{"formula": "W3Pt", "sg": "P21/m", "xc": "a learned potential, Reuss's bound at 300 K, on a structure that the potential relaxed and DFT didn't", "Reuss bulk modulus at 300 K by a learned potential [GPa]": 309}
{"formula": "sodium lithium oxide (NaLiO₂)", "sg": "No. 194", "xc": "r²SCAN", "volume [Å³ per atom]": 10.0}
{"formula": "Li4Sr3Bi4", "sg": "Immm", "xc": "r2SCAN+rVV10", "net moment [μB per atom]": 0.00}
{"formula": "intermetallic BaZnSn₃", "sg": "No. 107", "xc": "r²SCAN", "density [g/cm³]": 6.47, "energy above competing phases [meV/atom]": 43, "cohesive energy [eV/atom]": 3.06, "states at Fermi level [per eV per atom]": 0.35}